Computed values

formula	symmetry	theory	result
Na₂CoPd₂O₆	C2/m	r2SCAN+U	hole mass 5° off the a-axis 5.8 m0; effective hole mass parallel to b 33 m0; effective hole mass along a direction tilted 5° from the normal to the a–b plane 42 m0
BaTiO3	P21/m	r²SCAN	effective hole mass parallel to b 1.0 m0; hole mass 3° off the a-axis 2.9 m0; effective hole mass along a direction tilted 3° from the normal to the a–b plane 19 m0
Sr₄Fe₂WMoO₁₂	P1̄	r2SCAN+U	effective mass of holes at 15° to the ac-plane normal 0.87 m0; hole mass 12° off the a-axis 2.2 m0
K2HfF6	C2/c	r²SCAN	effective hole mass parallel to b 7.7 m0; m_h* (∥ a) 12 m0